Simulation summary

Compound, System, Method, Remark, ¹⁷O QCC (C_Q) [MHz]
InGaZnO4 in the amorphous state, "O atom (bonded to 3 In and 1 Zn; 3.76 Å from the defect) at interstitial H (charge -1; as a hydroxyl; nearest metals Zn at 2.4 Å, Zn at 2.6 Å, In at 2.8 Å, In at 2.8 Å and In at 2.9 Å)", HSE06 on r²SCAN geometries, "such values missed their lab check; a learned potential made the glass; it may ionize in a larger cell; metals trap two of the electrons, and in HSE06 such forms are almost never as stable as charge +1", 3.98